formula  case  theory  remark  result
gaseous C5Me5H  name: pentamethylcyclopentadiene  binary-encounter-Bethe (BEB) theory on G0W0 levels//ωB97X-D3(BJ)  not checked against measurements  total ionisation cross section σ<sub>ion</sub> for 8 eV electrons 0.117 Å²; total ionisation cross section σ<sub>ion</sub> for 10 eV electrons 0.661 Å²; total ionisation cross section σ<sub>ion</sub> for 12 eV electrons 1.58 Å²; total ionisation cross section σ<sub>ion</sub> for 15 eV electrons 4.17 Å²; total ionisation cross section σ<sub>ion</sub> for 20 eV electrons 10.4 Å²; total ionisation cross section σ<sub>ion</sub> for 30 eV electrons 19.3 Å²
(0001)-oriented AlN with three-quarters of a monolayer of fluorine atoms, referenced to the topmost aluminum layer  C atom (bonded to N and Al of the surface) of reacted CF2 (split into C (on Al and N) and 2 × F (on Al)), areal coverage of 1.00 per square nanometer  r²SCAN on r²SCAN+rVV10 geometries  the slab has an unscreened polarization field; other products may be lower; less sure, as electrons probably drifted into a level that the hole pulls down  Bader charge on C in the core-hole state, including the charge of the hole -0.02 e; screening electrons gained by the adsorbate with the core hole (Bader count, which overstates charge transfer) 1.69